Calculated properties

rev-vdW-DF2 predicts that the splitting of surface-bound SiI3OC(CH3)(CHC(CH3)(O)) into surface-bound acac and SiI3 fragments on the NiSi2(111) slab terminated by silicon (acac: acetylacetonate) (remark: this method missed its lab check; a lower, chelated state may have been missed; only an estimate, as no saddle converged) has an activation energy from the adsorbed reactant of 0.69 eV.
r2SCAN+rVV10 + transition-state theory with a kT/h prefactor predicts that threefold-coordinated Si atom bonded to two Si and one O, close to the interface of Hf0.5Zr0.5O2/SiO2 on Si(001) (0.5 Å into the Si from interface 4, the lower (001) face of Si against SiO2, total charge 0, reaction: Si• + H2 → Si-H + H) (remark: one path at one site in one model; the released atom ends up bonded, not free; the same calculation in HSE06 missed its lab check) has a log10 of the ZPE-corrected forward rate constant in s⁻¹ at 125 °C of 1.1, a log10 of the ZPE-corrected forward rate constant in s⁻¹ at 400 °C of 6.1, a common logarithm of the zero-point-corrected back-reaction rate in s⁻¹ at 125 °C of -2.4 and a common logarithm of the zero-point-corrected back-reaction rate in s⁻¹ at 400 °C of 4.1.
HSE06 (relaxed in HSE06) predicts that O_i in a-In-Ga-Zn-O (In:Ga:Zn = 1:1:4) (site geometry at q = 0: peroxide, O(1)–Zn 2.00 Å, O(1)–In 2.23 Å, O(2)–Zn 1.97, 1.98 Å) (remark: a learned potential made the glass; not checked against measurements, and a related check on crystals missed; one site in one model; includes a lasting rearrangement of the glass; a lower form of another sort isn't counted) has an effective correlation energy U_eff of -0.57 eV.
RPBE predicts that the Σ41 (910)[001] symmetric tilt grain boundary in fcc Ir (remark: not checked against measurements) has a separation work of 3.79 J/m^2.
LAK + Landauer transport predicts that Ni on Si sites of the (011) twin boundary in the C54 polymorph of TiSi2 (3.53 nm⁻² solute, setting a < b < c) (remark: the same calculation in r2SCAN missed its lab check on pure metals' clean boundaries; may not be converged) has a Δγ_GB (specific resistance change from the clean GB) of 1.13 fΩ m², a RA of 1.94 fΩ m², a R̄ of 54.4 % and an areal Landauer conductance of 0.2804 ×10¹⁵ S/m².
ωB97M(2)//PBE0-D3(BJ) predicts that the gas-phase reaction WEt6 → WHEt5 + C2H4 (remark: not checked against measurements) has a reaction enthalpy ΔH_r at T = 298 K of 70.9 kJ/mol.
r²SCAN gives a Zn atom (bonded to 4 O; 3.33 Å from the defect) at an O vacancy (charge 0; the missing O was bonded to 1 Ga and 3 Zn; nearest metals Zn at 1.3 Å, Zn at 1.6 Å, Zn at 1.8 Å, Ga at 2.3 Å and Zn at 3.3 Å) in amorphous Ga-Zn mixed oxide with a molar Ga-to-Zn ratio of 1:5 (remark: such values missed their lab check; a learned potential made the glass) a nuclear quadrupole coupling constant C_Q of ⁶⁷Zn of 27.0 MHz and a quadrupolar asymmetry parameter η_Q of 0.78.
HSE06 on r2SCAN geometries predicts that an O atom (bonded to 1 In, 1 Ga and 1 Zn; to 2 In, 1 Ga and 1 Zn without the defect; 3.28 Å from the defect) at interstitial H (charge +1; as a hydroxyl; nearest metals Zn at 2.6 Å, In at 2.8 Å, Zn at 2.8 Å, In at 2.9 Å and Ga at 3.0 Å) in amorphous multicomponent oxide with In, Ga and Zn cations in a mole ratio of 5:1:3 (remark: such values missed their lab check; a learned potential made the glass; includes a lasting rearrangement of the glass) has an oxygen-17 quadrupolar coupling C_Q of 4.77 MHz.
HSE06+rVV10 on r2SCAN+rVV10 geometries predicts that 1T-HfSe2 monolayer, free-standing, with adjacent upper-face and lower-face Se vacancies at minimum separation and one Rh atom (remark: not checked against measurements; the empty opening is metastable; assumes that the spin changes freely; leaving the opening costs more) has a penetration barrier through the sheet from the landing site of 1.31 eV.
r2SCAN+rVV10 predicts that the reaction HBr(g) → HBr(surface, split or whole) on initially bare monoclinic HfO2(-111), after adsorbing 5.3 HBr per nm² (1.31 nm² cell) (remark: not checked against measurements; a rebuilt layer, which a real surface needn't reach) has a ΔE_r averaged over coverage from 0 to this value of -1.71 eV and an average ΔE of reaction over the coverage range from 3.1 per nm² to the present coverage of -1.20 eV.
transition-state theory on optB88-vdW//r2SCAN+rVV10 predicts that RuO4 adsorbed on amorphous Si3N4 functionalized with fluorine at 4.3 atoms/nm² and NH at 4.3 groups/nm² (1.16 nm² of surface per supercell) (remark: not checked against measurements; one patch of a glass that a learned potential made; the slab has a lower form) has an Arrhenius activation energy for molecular desorption (250 °C) of 0.51 eV, a log10(k_des/s⁻¹) for molecular desorption at 150 °C of 9.1, a log10(k_des/s⁻¹) for molecular desorption at 250 °C of 10.3, a log10(k_des/s⁻¹) for molecular desorption at 350 °C of 11.1 and a log10(k_des/s⁻¹) for molecular desorption at 450 °C of 11.6.
transition-state theory on r2SCAN+rVV10 gives a lone Mo adatom on the Au-alloyed Ru(0001) surface, with Au in 25% of top-layer sites (remark: not checked against measurements; the slab's magnetism may be an artefact; the added element's arrangement is assumed) a single-path hopping rate in the most favourable direction at 25 °C of 2.4e-18 s⁻¹, a single-path hopping rate in the most favourable direction at 100 °C of 3e-12 s⁻¹, a single-path hopping rate in the most favourable direction at 250 °C of 2.7e-05 s⁻¹ and a single-path hopping rate in the most favourable direction at 400 °C of 0.19 s⁻¹.
r²SCAN gives a free-standing 1.17 nm thick (110) film of Ta [Im-3m] (5 atomic layers, with 6.5 O atoms/nm² adsorbed in an ordered layer on the top face) (remark: this method missed its lab check on elements' work functions) a WF (avg. of top and bottom faces) of 4.77 eV.
ωB97X-D3(BJ) predicts that gaseous RhOCl(PF3) has a permanent electric dipole moment (μ) of 1.71 D.
one-shot HSE06 on r2SCAN+rVV10 orbitals and geometries gives a free-standing ZrO2 slab (parent phase: monoclinic P21/c, orientation: (011), cation layers: 8) (1 O adsorbed as peroxide per 38 Å² cell on each surface) (remark: not checked against measurements) a surface energy γ (mean of both faces, relative to the crystal and free O2 at 0 K) of 1.59 J/m^2, a total energy referenced to the bulk monoclinic (P21/c) crystal and isolated O2 molecules at T = 0 K of 470.3 meV per cation, an energy to add oxygen from O2 to the adsorbate-free film as peroxide, per added atom (negative if downhill) of 0.244 eV and a ΔIP vs. bare film (bulk VBM reference, mean of both surfaces) of 0.96 eV.
DD-PBE0 on HSE06 geometries predicts that an interstitial H atom adjacent to Si-site As in α-quartz silicon dioxide (spin-1/2 center with charge -1 and roughly C1 symmetry) (remark: this charge is never the stable one) has a sum of As atomic spin populations of 0.69 electrons, a sum of H atomic spin populations of 0.02 electrons, a sum of O atomic spin populations of 0.28 electrons and a sum of Si atomic spin populations of 0.01 electrons.
r2SCAN+rVV10 gives fluorinated α-Al2O3(0001), with 15.3 bridging F per nm², after adsorbing 4.4 HF per nm² (1.37 nm² cell) (remark: a rebuilt layer, which a real surface needn't reach) a number of back bonds broken in the simulation cell of 6.
PBE0-D3(BJ) gives the gas-phase reaction Ga(NEtMe)3 + H2O → Ga(NEtMe)2(OH) + HNEtMe a transition-state imaginary wavenumber (magnitude) of 700 cm⁻¹, an O···H separation in the TS structure for the bond undergoing scission of 1.125 Å, a Ga···N separation in the TS structure for the bond undergoing scission of 1.962 Å, a d_TS(N-H), forming bond of 1.428 Å and a d_TS(Ga-O), forming bond of 2.061 Å.
r2SCAN-D4/SMD//B3LYP-D4 gives the aqueous cleavage of the Si-Ge bond of SiF3-GeH3 (a cluster model of SiGe) by OH⁻ (3 further explicit waters, etchant at 1 mol/L, associative path) (remark: this method missed its lab check; in ωB97M-V/SMD it lies below a neighboring minimum, so is no barrier from that side) a ΔG(separated reactants → TS2) at 25 °C with 2 H transfers in TS2 of 1.6 kJ/mol and a ΔG‡ of TS5 measured from the separated reactants (H-transfer step, 25 °C) of -55.3 kJ/mol.
B2GP-PLYP-D3(BJ)//ωB97X-D3(BJ) predicts that gas-phase HSO2 fragmenting into SO2 and atomic hydrogen (remark: not checked against measurements) has a D_0 of 0.70 eV.
LDA gives wurtzite Al0.75Sc0.25N with La on 8.33% of the cation sites ((0001) film at -2% biaxial strain, one quasi-random Al32Sc12La4N48 cell) (remark: not checked against measurements) a lattice constant a of 3.206 Å and a c-axis lattice parameter of 5.135 Å.
ωB97X-D3(BJ) predicts that gaseous SiI4 (name: silicon tetraiodide) has a zero-point vibrational energy of 0.119 eV, a lowest harmonic wavenumber ν̃_min of 59 cm⁻¹ and a maximum harmonic vibrational wavenumber of 448 cm⁻¹.
ωB97M-V//ωB97X-D3(BJ) gives the gas-phase dissociation SiF2(OH)2 → SiF2(OH) + OH (remark: not checked against measurements) a D_0 of 5.95 eV.
r²SCAN predicts that interstitial hydrogen in amorphous indium zinc oxide (In:Zn = 1:3) (mean of O bonded to 2 In and 1 Zn) (remark: a learned potential made the glass; not checked against measurements) has an energy relative to the average O site, charge +1 of -0.22 eV.